Task: estimate the PET-OMat-S (machine-learned potential) result for ZrSi2N4 [#160] (+1.2% (0001) biaxial strain).
Answer: volume 10.8 Å³ per atom